DFT results

DFT (r2SCAN) gives Bi₄O₄IBr₃ (Pm) a mean distance from Br to its 3 nearest neighbours of 3.175 Å and a mean distance from I to its 3 nearest neighbours of 3.298 Å.

DFT (PBEsol) predicts that Na₂O₆IBr (P2₁) has a mean distance from Br to its 3 nearest neighbours of 1.686 Å and a mean distance from I to its 3 nearest neighbours of 1.827 Å.